hydroxylated (101) face of α-cristobalite SiO2 with 4.9 OH nm⁻² present as single silanols, band of the bend of OH bonded to Si (mixed with the Si-O stretch of OH bonded to Si; motion of the slab's own bonds; 3 modes per cell) at the reacting site before the step O-H* + Si(nPr)(OMe)3 → O-Si(nPr)(OMe)2* + MeOH, supercell cross-section 1.6 nm² | rev-vdW-DF2 (remark: such values missed their lab check in r2SCAN+rVV10) | harmonic wavenumber (intensity-weighted mean) 977 cm-1
a free-standing (101) film of 8 cation layers cut from tetragonal (P42/nmc) HfO2, indexed on a 3.6 × 3.6 × 5.2 Å cell, with 4 H2O taken up on each face per 45 Å² cell | r²SCAN+rVV10 (remark: not checked against measurements; it may have no barrier to the lower form; only metastable) | surface stress along the cell's 7.13 Å edge (positive if tensile) -1.45 N/m | surface stress perpendicular to the cell's 7.13 Å edge (positive if tensile) 1.16 N/m | magnitude of the shear surface stress along the cell's 7.13 Å edge 0.01 N/m